DFT results

SevenNet-0 (machine-learned potential) predicts that CGe2Pb2Sn (space group I-4m2, tetragonal) (remark: doubtful: it relaxed to a cell whose proportions differ from the given one's by over 8%) has a volume of 27.1 Å³/atom.